DFT results

CsPt3Bi3 in P-3m1 | r2SCAN+rVV10 | crystallographic density Dx 9.60 g cm⁻³ | E_coh per atom 3.87 eV/atom | N(EF) 0.129 per eV per atom